CoNiAl (No. 156) by PBEsol => net magnetic moment μ 0.58 μB/atom